tetragonal ScNbO4 [I4_1md] by r2SCAN => mean atomic volume 12 Å³ per atom
tantalum-doped WSe2 with a dopant concentration of 10^20.65 cm⁻³, annealed at 775 °C after growth at 1100 °C, an anion share of 0.65 and a hydrogen partial pressure of 10^−3 bar by VASP (PBEsol with hybrid band edges) => log10 of the free hole concentration p in cm⁻³ 20.65, acceptor binding energy 0.158 eV, log10 concentration at the solubility limit (at./cm³) 20.84, chemical-potential supersaturation -0.125 eV